Computed values

According to LAK on r²SCAN geometries, a Ga atom (bonded to 4 O; 2.91 Å from the defect) at interstitial H (charge +1; as a hydroxyl; nearest metals In at 2.6 Å, Ga at 2.7 Å, In at 2.7 Å, In at 2.8 Å and In at 2.8 Å) in amorphous In-Ga-Zn oxide (In:Ga:Zn = 3:1:1) (remark: such values missed their lab check; a learned potential made the glass; the sign means little, as η is near 1) has a quadrupole coupling C_Q of ⁷¹Ga of 14.5 MHz.